SiHMe3 adsorbed on bare C54-TiSi2(001), 0.64 intact molecules per nm² / rev-vdW-DF2 (remark: the thin slab distorts; the surface is metastable, as it has a lower form; at best metastable, as a reacted form is lower in r2SCAN+rVV10) / shortest bond from adsorbate H to surface Ti 1.93 Å
diamond cubic Si, C-H pair (C(Si)–Hᵢ), charge 0, C3v symmetry, local vibrational mode: the highest of 4, mainly a stretch of C-H / DFT-r2SCAN / harmonic wavenumber 2544 cm-1 / harmonic wavenumber (64-site cell, one k-point) 2559 cm-1 / harmonic wavenumber (D in place of the defect's H) 1868 cm-1 / harmonic wavenumber (¹³C in place of ¹²C at the defect's C) 2536 cm-1
gas-phase dissociative electron attachment e⁻ + Fe(CO)3(CNMe) → Fe(CO)2(CNMe)⁻ + CO, CNMe: methyl isocyanide / PBE0-D3(BJ)//ωB97X-D3(BJ) (remark: not checked against measurements; the double hybrid and the other functionals disagree; a ground state's spin is unsure) / thermochemical threshold energy at 0 K 0.24 eV
methylated amorphous SiO2 (a model of SiOCH), with 2.8 Si-CH3 and 1.4 OH per nm², reaction O-H* + HfCpCl3 → O-HfCl3* + CpH (HfCpCl3 = trichloro(cyclopentadienyl)hafnium), 1.45 nm² cell, gas at 10 Pa / transition-state theory on optB88-vdW//r2SCAN+rVV10 (remark: r2SCAN+rVV10 missed its lab check on sticking probabilities; one patch of a glass that a learned potential made; the slab may have a lower form; with estimated vibrations) / log10 of the rate constant of the reaction from the adsorbed state in s⁻¹ (250 °C) 3.9
beta-Si₃N₄ in P6₃/m, B substituting for N, N site at Wyckoff position 2c (3-fold axis), charge state 0, relaxed geometry with off-site B / DFT-PBEsol / on-site force constant of B (softest direction) 13.1 eV/Å² / on-site force constant of B (intermediate direction) 27.8 eV/Å² / on-site force constant of B (stiffest direction) 27.8 eV/Å²
near-interface Si dangling bond with two C and one N back-bonds at nitrided SiO₂ on 4H-SiC(112̄0), 0.6 Å into the 4H-SiC from interface 1, total charge 0, reaction: Si-H + HCl → Si-Cl + H2 / HISS + transition-state theory with a kT/h prefactor (remark: one path at one site in one model; not checked against measurements) / log10 of the zero-point-corrected forward rate per second (at 125 °C) 3.0 / log10 of the zero-point-corrected forward rate per second (at 400 °C) 7.3 / log10 of the zero-point-corrected reverse rate per second (at 125 °C) -9.6 / log10 of the zero-point-corrected reverse rate per second (at 400 °C) -0.2
hydroxylated m-HfO₂(1̄11) surface (OH coverage: 2.3 nm⁻² terminal, 2.3 nm⁻² bridging), band of the bend of OH bonded to two Hf (the higher in wavenumber of 2 such; 3 modes per cell) at the reacting site before the step O-H* + HfI4 → O-HfI3* + HI, cell area 1.3 nm² / DFT-PBEsol (remark: such values missed their lab check in r2SCAN+rVV10) / harmonic wavenumber (intensity-weighted mean) 1145 cm-1
a-GaZnO (Ga:Zn = 2:1), Zn atom (neighbours O at 1.88, 1.90, 2.03 and 2.07 Å; nearest metal Zn at 2.86 Å; 2.54 Å from the defect) at an O vacancy (charge +1; the missing O was bonded to 2 Ga and 2 Zn; nearest metals Ga at 1.8 Å, Zn at 2.1 Å, Ga at 2.4 Å, Zn at 2.5 Å and Ga at 3.4 Å) / LAK on r2SCAN geometries (remark: not checked against measurements; a learned potential made the glass; the isotropic part lacks core polarization; this form is never the stable one in HSE06) / isotropic ⁶⁷Zn hyperfine coupling -11.0 MHz / principal ⁶⁷Zn hyperfine value (smallest in size) -10.2 MHz / principal ⁶⁷Zn hyperfine value (middle in size) -10.5 MHz / principal ⁶⁷Zn hyperfine value (largest in size) -12.3 MHz
Be + V system (two neutral atoms in free space), most stable electronic state found, E = 0 for the dissociated atoms / scalar-relativistic r2SCAN (remark: not checked against measurements; r2SCAN's free V atom has a configuration that isn't the lowest in CCSD(T)) / interaction energy (1.2 Å apart) 8.278 eV / interaction energy (1.3 Å apart) 6.061 eV / interaction energy (1.4 Å apart) 4.076 eV / interaction energy (1.5 Å apart) 2.636 eV / interaction energy (1.6 Å apart) 1.495 eV / interaction energy (1.8 Å apart) 0.131 eV
a-In–Ga–Zn–O with cation ratio In:Ga:Zn = 3:1:1, O atom (bonded to 2 In and 2 Zn; to 2 In and 1 Zn without the defect; 3.25 Å from the defect) at an O vacancy holding one H (charge -1; as H on metal; the missing O was bonded to 2 In and 1 Zn; nearest metals In at 1.6 Å, In at 2.1 Å, In at 2.2 Å, Zn at 2.6 Å and Zn at 3.1 Å) / DFT-r2SCAN (remark: not checked against measurements; a learned potential made the glass; it may ionize in a larger cell; metals trap two of the electrons, and in HSE06 such forms are almost never as stable as charge +1; without the cell's charged background, about 0.2 eV higher per unit of positive charge; with the core hole its sign may differ) / initial-state O 1s binding-energy shift (relative to its element's mean in the defect-free film) -0.20 eV / initial-state O 1s binding-energy shift (relative to the same atom without the defect) 0.22 eV
H interstitial defect in amorphous In₂O₃, independent structural model 6 with 180 atoms / HSE06 (relaxed in HSE06) (remark: a learned potential made the glass; the activation energy is too high, to judge by measurements) / long-range migration barrier from the deepest site (charge +1) 1.39 eV
an O vacancy with added S near the interface of amorphous Al2O3 on amorphous InGaZnO4, 2.0 Å into the amorphous Al2O3 from interface 1 / HISS (remark: one site in one model; not checked against measurements) / binding energy (positive if bound) relative to a free S atom (charge +1 before and after) 2.95 eV / binding energy (positive if bound) relative to a free S atom (charge 0 before and after) 4.27 eV